First-principles data

rhombohedral RhCo (space group #166), under 4 GPa | DFT-PBEsol | volume 12 Å³/atom
trigonal Cd5ZnS6 (space group #156), biaxially strained by -1% in the (0001) plane | DFT-PBEsol | volume 23 Å³/atom
CuZn3O4 (space group C2/m) | SevenNet-l3i5 (machine-learned potential) | volume 10 Å³/atom
trigonal CoRu2Si6 (space group #164) | PET-OMat-S (machine-learned potential) | volume 14 Å³/atom
cubic KPbCl3 | DFT-PBE | volume 37 Å³/atom
orthorhombic NbW2 (space group #69) | DFT-PBEsol | volume 16 Å³/atom
trigonal InGa2P3 (space group #156), under 1.5 GPa | PET-OMAD-S (machine-learned potential) | volume 21 Å³/atom
trigonal CaAlSiH (space group #156) | rVV10 | volume 18 Å³/atom
tetragonal Sr2SbNbO6 (space group #87) | revTPSS | volume 15 Å³/atom
orthorhombic MnTiO2Br2 (space group #25), biaxially strained by +1% in the (001) plane | rev-vdW-DF2 | volume 19 Å³/atom
GeTiO4 (space group Cmmm) | DFT-PBEsol | volume 10 Å³/atom
orthorhombic ordered Ge0.25Si0.75 (space group #25), under 4 GPa | GFN1-xTB (tight binding) | volume 22 Å³/atom